## Im-3m Li(110) on C2/m Ga2O3(100)
r2SCAN+rVV10 results
remark: this method failed a lab check: work of separation
work of separation W_sep: 1.33 J/m2

## GaN(100) (F4̄3m) on top of Lu₂O₃(100) (Ia3̄)
r2SCAN+rVV10 results
work of separation W_sep: 2.95 J/m2
shortest interfacial contact distance: 1.82 Å
dipole-induced potential shift at the interface: 1.79 eV

## Nb₅Se₄(110) (I4/m) on top of NiAs(101̄0) (P6₃/mmc)
r2SCAN+rVV10 results
work of separation W_sep: 0.99 J/m2
shortest interfacial contact distance: 2.59 Å
work function of Nb₅Se₄ minus that of NiAs: -1.38 eV

## BiOBr(001) (P4/nmm) on top of VFeSb(110) (F4̄3m)
r2SCAN+rVV10 results
work of separation W_sep: 0.58 J/m2
shortest interfacial contact distance: 2.53 Å
dipole-induced potential shift at the interface: 0.31 eV

## P6/mmm YSi2(10-10) on Fm-3m CaF2(111)
r2SCAN+rVV10 results
remark: this method failed a lab check: work of separation
work of separation W_sep: 0.35 J/m2

## Si₂N₂O(010) (Cmc2₁) on top of CaO₂(001) (I4/mmm)
r2SCAN+rVV10 results
work of separation W_sep: 1.82 J/m2
shortest interfacial contact distance: 1.62 Å
dipole-induced potential shift at the interface: 0.84 eV

## BaSiF₆(112̄0) (R3̄m) on top of RbDyO₂(0001) (R3̄m)
r2SCAN+rVV10 results
work of separation W_sep: 0.21 J/m2
shortest interfacial contact distance: 2.89 Å
dipole-induced potential shift at the interface: 0.13 eV

## P213 RhSi(110) on Pna21 ZnCl2(010)
r2SCAN+rVV10 results
remark: this method failed a lab check: work of separation
work of separation W_sep: 0.61 J/m2

## Fm-3m PbSe(100) on R-3m NiBr2(0001)
r2SCAN+rVV10 results
work of separation W_sep: 0.31 J/m2
shortest interfacial contact distance: 3.69 Å
dipole-induced potential shift at the interface: -0.24 eV

## ZnRh₂O₄(100) (Fd3̄m) on top of Si(100) (Fd3̄m)
r2SCAN+rVV10 results
work of separation W_sep: 3.85 J/m2
shortest interfacial contact distance: 1.64 Å
dipole-induced potential shift at the interface: -0.08 eV

## P42/mnm TaO2(100) on R-3m CuGaO2(11-20)
r2SCAN+rVV10 results
remark: this method failed a lab check: work of separation
work of separation W_sep: 1.65 J/m2

## Cmc21 Rb2S3(100) on Pca21 ZrO2(110)
r2SCAN+rVV10 results
work of separation W_sep: 0.74 J/m2
shortest interfacial contact distance: 2.62 Å
dipole-induced potential shift at the interface: 1.15 eV

## MgB₂(0001) (P6/mmm) on top of Al₂O₃(0001) (R3̄c)
r2SCAN+rVV10 results
remark: this method failed a lab check: work of separation
work of separation W_sep: 1.50 J/m2

## NbB₂(101̄1) (P6/mmm) on top of InN(101̄0) (P6₃mc)
r2SCAN+rVV10 results
remark: this method failed a lab check: work of separation
work of separation W_sep: 2.36 J/m2

## Ba₂Nb₅O₉(001) (P4/mmm) on top of AlInAs₂(001) (P4̄m2) [zincblende (100)]
r2SCAN+rVV10 results
remark: this method failed a lab check: work of separation
work of separation W_sep: 1.10 J/m2

## Fm-3m Rb2PbCl6(110) on F-43m InAs(110)
r2SCAN+rVV10 results
work of separation W_sep: 0.82 J/m2
shortest interfacial contact distance: 2.23 Å
dipole-induced potential shift at the interface: 0.86 eV

## BiOF(001) (P4/nmm) on top of MgCN₂(011̄2) (R3̄m)
r2SCAN+rVV10 results
work of separation W_sep: 0.58 J/m2
shortest interfacial contact distance: 2.05 Å
dipole-induced potential shift at the interface: -0.57 eV

## Cd(0001)/CoSi₂(110)
r2SCAN+rVV10 results
work of separation W_sep: 1.75 J/m2
W_adh (upper limit 2 × metal surface energy): 0.92 J/m2
contact angle: 0 degrees
equilibrium interface separation deq: 2.30 Å

## Fm-3m PbS(100) on F-43m CdS(100)
r2SCAN+rVV10 results
work of separation W_sep: 0.64 J/m2
shortest interfacial contact distance: 2.64 Å
dipole-induced potential shift at the interface: -0.39 eV

## LiBr(100) (Fm3̄m) on top of Rb₂CaH₄(001) (I4/mmm)
r2SCAN+rVV10 results
work of separation W_sep: 0.27 J/m2
shortest interfacial contact distance: 1.87 Å
dipole-induced potential shift at the interface: 1.83 eV

## Zr₂N₂S(0001) (P6₃/mmc) on top of BaCO₃(001) (Pnma)
r2SCAN+rVV10 results
work of separation W_sep: 0.45 J/m2
shortest interfacial contact distance: 2.05 Å
dipole-induced potential shift at the interface: 2.12 eV

## PrCd(110) (Pm3̄m) on top of BaTiO₃(112̄0) (R3m)
r2SCAN+rVV10 results
remark: this method failed a lab check: work of separation
work of separation W_sep: 2.22 J/m2

## AgGaTe₂(110) (I4̄2d) on top of CdZnTe₂(112) (P4̄m2) [zincblende (110)], fit 2
r2SCAN+rVV10 results
ideal work of separation: 0.75 J/m2
shortest interfacial contact distance: 2.62 Å
dipole-induced energy shift at the interface: 0.06 eV

## Pm-3m SrZrO3(100) on P63/mmc Na3P(0001)
r2SCAN+rVV10 results
work of separation W_sep: 1.27 J/m2
shortest interfacial contact distance: 2.30 Å
dipole-induced potential shift at the interface: 0.94 eV

## ScSb(100) (Fm3̄m) on top of Au(100) (Fm3̄m)
r2SCAN+rVV10 results
work of separation W_sep: 1.86 J/m2
shortest interfacial contact distance: 2.95 Å
work function of ScSb minus that of Au: -0.87 eV

## C2/c Bi2Se3O10(110) on R-3m SnSb2Te4(0001)
r2SCAN+rVV10 results
work of separation W_sep: 0.18 J/m2
shortest interfacial contact distance: 3.11 Å
dipole-induced potential shift at the interface: 0.20 eV

## RbErO₂(101̄1) (R3̄m) on top of CsPbCl₃(110) (Pm3̄m)
r2SCAN+rVV10 results
work of separation W_sep: 0.85 J/m2
shortest interfacial contact distance: 2.20 Å
dipole-induced potential shift at the interface: -2.26 eV

## Bi₂Ir₂O₇(111) (Fd3̄m) on top of K(111) (Im3̄m)
r2SCAN+rVV10 results
work of separation W_sep: 1.97 J/m2
shortest interfacial contact distance: 2.50 Å
work function of Bi₂Ir₂O₇ minus that of K: 3.48 eV

## PtCoO₂(011̄2) (R3̄m) on top of PtSn(101̄0) (P6₃/mmc)
r2SCAN+rVV10 results
work of separation W_sep: 1.46 J/m2
shortest interfacial contact distance: 2.22 Å
work function of PtCoO₂ minus that of PtSn: 0.55 eV

## Sb₂S₃(100) (Pnma) on top of Cu₂ZnSnSe₄(100) (I4̄)
r2SCAN+rVV10 results
work of separation W_sep: 0.49 J/m2
shortest interfacial contact distance: 2.22 Å
dipole-induced potential shift at the interface: -0.26 eV

## W₅Si₃(101) (I4/mcm) on top of TiSb₂(112) (I4/mcm)
r2SCAN+rVV10 results
work of separation W_sep: 2.65 J/m2
shortest interfacial contact distance: 2.56 Å
work function of W₅Si₃ minus that of TiSb₂: 0.27 eV

## VNi₃(112) (I4/mmm) on top of SiO₂(101) (I4̄2d)
r2SCAN+rVV10 results
remark: this method failed a lab check: work of separation
work of separation W_sep: 1.63 J/m2